DFT results

Formula	Space group	Functional	Remark	Result
Cs2TlCl5	I4mm	PET-OMAD-S (machine-learned potential)	-	elastic constant C44 1.34 GPa; Poisson's ratio (Hill average) 0.389; longitudinal speed of sound in a polycrystal 1.870 km/s; transverse speed of sound in a polycrystal 0.796 km/s; elastic Debye temperature 81.44 K
MgPd2Ga	Fm-3m	DFT-r2SCAN	-	elastic constant C44 71.55 GPa; Poisson's ratio (Hill average) 0.390
Cd3HgMn2Te6	P3m1	DFT-PBEsol	not the ground state	elastic constant C44 11.04 GPa; largest spin moment on one atom 4.383 μB; Poisson's ratio (Hill average) 0.361; longitudinal speed of sound in a polycrystal 3.155 km/s; transverse speed of sound in a polycrystal 1.471 km/s; elastic Debye temperature 154.0 K
Ru2GeO	R3m	MACE-MPA-0 (machine-learned potential)	doubtful: the cell is unstable against strain in DFT	elastic constant C44 15.22 GPa; Poisson's ratio (Hill average) 0.417; longitudinal speed of sound in a polycrystal 5.129 km/s; transverse speed of sound in a polycrystal 1.937 km/s; elastic Debye temperature 285.0 K
Ti2NbIr	P42/mmc	SevenNet-l3i5 (machine-learned potential)	-	elastic constant C44 34.80 GPa; Poisson's ratio (Hill average) 0.415; longitudinal speed of sound in a polycrystal 4.949 km/s; transverse speed of sound in a polycrystal 1.890 km/s; elastic Debye temperature 251.3 K
TiCu2Al3	P4/mmm	PET-OMat-S (machine-learned potential)	-	elastic constant C44 88.43 GPa; Poisson's ratio (Hill average) 0.327; longitudinal speed of sound in a polycrystal 6.011 km/s; transverse speed of sound in a polycrystal 3.048 km/s; elastic Debye temperature 420.2 K
Ca2MgSe3	P-3m1	SevenNet-0 (machine-learned potential)	-	elastic constant C44 25.16 GPa; Poisson's ratio (Hill average) 0.305; longitudinal speed of sound in a polycrystal 4.661 km/s; transverse speed of sound in a polycrystal 2.468 km/s; elastic Debye temperature 283.0 K
Ta2V3Mo	R-3m	SevenNet-0 (machine-learned potential)	-	elastic constant C44 42.99 GPa; Poisson's ratio (Hill average) 0.402; longitudinal speed of sound in a polycrystal 5.037 km/s; transverse speed of sound in a polycrystal 2.036 km/s; elastic Debye temperature 274.5 K
LaRuCoAs2	I-4m2	MACE-MPA-0 (machine-learned potential)	-	elastic constant C44 31.28 GPa; Poisson's ratio (Hill average) 0.332; longitudinal speed of sound in a polycrystal 4.141 km/s; transverse speed of sound in a polycrystal 2.076 km/s; elastic Debye temperature 261.6 K
K2Na2SSe	P4mm	PET-OMat-S (machine-learned potential)	-	elastic constant C44 11.79 GPa; Poisson's ratio (Hill average) 0.256; longitudinal speed of sound in a polycrystal 4.051 km/s; transverse speed of sound in a polycrystal 2.320 km/s; elastic Debye temperature 252.2 K
In4AlPSb4	R3m	PET-OMat-S (machine-learned potential)	-	elastic constant C44 17.96 GPa; Poisson's ratio (Hill average) 0.288; Vickers hardness (empirical estimate) 3.110 GPa; longitudinal speed of sound in a polycrystal 3.711 km/s; transverse speed of sound in a polycrystal 2.024 km/s; elastic Debye temperature 209.2 K
Ni2PdZn3	P4/mmm	MACE-MPA-0 (machine-learned potential)	doubtful: the cell is unstable against strain in DFT	elastic constant C44 89.99 GPa; Poisson's ratio (Hill average) 0.370
TaTi2Ru	P4/mmm	PET-OMat-S (machine-learned potential)	-	elastic constant C44 76.28 GPa; Poisson's ratio (Hill average) 0.324; longitudinal speed of sound in a polycrystal 5.172 km/s; transverse speed of sound in a polycrystal 2.637 km/s; elastic Debye temperature 348.5 K
Al4PNSb2	P-4m2	PET-OMat-S (machine-learned potential)	-	elastic constant C44 44.55 GPa; Poisson's ratio (Hill average) 0.287; longitudinal speed of sound in a polycrystal 5.582 km/s; transverse speed of sound in a polycrystal 3.048 km/s; elastic Debye temperature 364.8 K
Ga2AlNP2	I-4m2	PET-OMAD-S (machine-learned potential)	-	elastic constant C44 66.11 GPa; Poisson's ratio (Hill average) 0.288; Vickers hardness (empirical estimate) 7.692 GPa; longitudinal speed of sound in a polycrystal 6.567 km/s; transverse speed of sound in a polycrystal 3.586 km/s; elastic Debye temperature 463.6 K
BaGa2Te4	P4/nbm	HISS	-	elastic constant C44 13.51 GPa; highest zone-centre vibration of the computed cell 246.8 cm⁻¹; Poisson's ratio (Hill average) 0.253; longitudinal speed of sound in a polycrystal 2.833 km/s; transverse speed of sound in a polycrystal 1.629 km/s; elastic Debye temperature 164.1 K